According to LC-ωPBE-D3(BJ)/SMD//B3LYP-D4, the aqueous cleavage of the Si-O bond of Si(OSiH3)2(O⁻)-OSiH3 (a cluster model of SiO2 in an alkali) by acid hydrolysis with H3O⁺ (3 further explicit waters, etchant at 1 mol/L, associative path) (remark: this method missed its lab check; in ωB97M-V/SMD it lies below a neighboring minimum, so is no barrier from that side) has a relative Gibbs energy of TS1 (Si-O formation, 25 °C, separated reactants taken as zero) of -11.1 kJ/mol, a ΔG of TS2 vs. separated reactants (H transfer, 25 °C) of 4.3 kJ/mol and a G(TS3, H transfer) − G(isolated reactants) at 25 °C of 4.7 kJ/mol.
According to ωB97M-V/SMD//B3LYP-D4, the GeF3-NH2 + H2O2 reaction (aq, Ge–N cleavage, O–O retained, cluster model of oxidized Ge nitride surface) (3 further explicit waters, etchant at 1 mol/L, associative path) (remark: this method missed its lab check; no saddle was found, so a constrained structure stands in for it) has a relative Gibbs energy of TS1 (Ge-O formation, 25 °C, separated reactants taken as zero) of 32.4 kJ/mol.
According to r2SCAN-D4/SMD//B3LYP-D4, the aqueous oxidation of the Si-Si bond of SiH(NH2)2-SiH3 (a cluster model of silicon-rich nitride) by H2O2 (3 further explicit waters, etchant at 1 mol/L, multistep oxidation) (remark: this method missed its lab check; no saddle was found, so a constrained structure stands in for it) has a relative Gibbs energy of TS1 (Si-O formation, 25 °C, separated reactants taken as zero) of 47.6 kJ/mol.
According to LC-ωPBE-D3(BJ)/SMD//B3LYP-D4, the aqueous wet-etch step in which water breaks the Si-Cl bond of the post-halogen-etch silicon model cluster Si(SiH3)3-Cl (2 further explicit waters, in pure water, associative path) (remark: this method missed its lab check; no saddle was found, so a constrained structure stands in for it) has a relative Gibbs energy of TS1 (Si-O formation, 25 °C, separated reactants taken as zero) of 25.3 kJ/mol.
According to r2SCAN-D4/SMD//B3LYP-D4, the aqueous Sc(OH)2(H2O)-NHSc(OH)2(H2O) + HCl reaction (Sc–N cleavage, ScN cluster model) (3 further explicit waters, etchant at 1 mol/L, its parts already together, a path on which the metal first binds the new group) (remark: this method missed its lab check; includes the metal's uptake of water; the metal may hold too few waters; forms with a further bridge, which can be much lower, were left out) has a relative Gibbs energy of TS1 (Sc-Cl formation, 25 °C, separated reactants taken as zero) of -81.4 kJ/mol and a Gibbs free energy of the product complex relative to the separated reactants at 25 °C of -176.3 kJ/mol.
At the DLPNO-CCSD(T)/CBS//B3LYP-D4 plus ωB97M-V/SMD solvation level, the cleavage of the Si–Si bond in the Si cluster model SiF3-SiH2SiH3 by aqueous F⁻ (3 further explicit waters, etchant at 1 mol/L, associative path) (remark: this method missed its lab check; no saddle was found, so a constrained structure stands in for it) shows a relative Gibbs energy of TS1 (Si-F formation, 25 °C, separated reactants taken as zero) of 27.8 kJ/mol.
According to r2SCAN-D4/SMD//B3LYP-D4, the oxidation of the Si–H bond in SiH2(OH)-H by H2O2 in aqueous solution (3 further explicit waters, etchant at 1 mol/L, multistep oxidation) (remark: this method missed its lab check; in ωB97M-V/SMD it lies below a neighboring minimum, so is no barrier from that side) has a G_rel of the 1st TS (Si–O formation with 2-fold H transfer, 25 °C, separated reactants as reference) of 57.4 kJ/mol.
At the LC-ωPBE-D3(BJ)/SMD//B3LYP-D4 level, the aqueous oxidation of the Ge-Si bond of Ge(SiH3)3-SiH3 (a cluster model of SiGe) by H2O2 with HF (3 further explicit waters, etchant at 1 mol/L, its parts already together, multistep oxidation) (remark: this method missed its lab check; in ωB97M-V/SMD it lies below a neighboring minimum, so is no barrier from that side) shows a G_rel of the 1st TS (Si–O formation with 2-fold H transfer, 25 °C, separated reactants as reference) of 99.5 kJ/mol.